Calculations on Zr2Pd2Ag2InAl (space group P-4m2) with optB88-vdW (remark: doubtful: it includes the strain energy of another functional's geometry) yield a formation energy of -0.5 eV/atom. Calculations on Cs₂Na₃H₅ (space group C2/m, No. 12) with PET-MAD-S 1.6 (machine-learned potential) yield a formation energy of -0.2 eV/atom. With HSE06, we obtain for YZrSb (space group P4/nmm) a formation energy of -1.0 eV/atom. Calculations on V₆PtMg (space group Pm3̄, No. 200) with r2SCAN+D3(BJ) yield a formation energy of -0.1 eV/atom. With r2SCAN, we obtain for CaZn₂O₃ (space group P31m, No. 157) a formation energy of -2.1 eV/atom. With r2SCAN+rVV10, we obtain for ScGe₂BiSe₅ (space group P3m1, No. 156) a formation energy of -0.7 eV/atom. Calculations on Pb₂Nb₂O₇ (space group C2/m, No. 12) with PBEsol yield a formation energy of -2.1 eV/atom. In experiments on CoSi (P213), the formation enthalpy is -100 kJ/mol (298 K). With MS-B86bl, we obtain for B2 CoSi a formation energy of -0.4 eV/atom. Calculations on Ta₂Nb₂S₇Se (space group P3m1, No. 156) with r2SCAN+rVV10 yield a formation energy of -1.2 eV/atom. Calculations on In2Bi2Se5 (space group P-3m1) with HSE06+D3(BJ) yield a formation energy of -0.5 eV/atom. With r2SCAN, we obtain for MgRh3B (space group Pm-3m) a formation energy of -0.4 eV/atom. With PBEsol, we obtain for Sr₂Zn₂In₂GaSn₃ (space group C2, No. 5) a formation energy of -0.3 eV/atom.